LAK on r²SCAN geometries gives crystalline InGaZnO4 (R3m) at a substitutional Sc doping level of 3.1×10²¹/cm³ (In-site fraction 25%) (periodically doped crystal, Ga and Zn segregated by layer, neutral dopants, cell held at the pristine r2SCAN size and shape, no spin-orbit interaction) (remark: not checked against measurements) a mean energy of the Sc d level in the conduction band (above the valence band edge) of 5.16 eV, a bottom of the Sc d level in the conduction band (above the valence band edge) of 4.71 eV, a top of the Sc d level in the conduction band (above the valence band edge) of 5.64 eV, a filling of the Sc d level in the conduction band of 0.0 % and a share on Sc of the Sc d level in the conduction band of 72 %.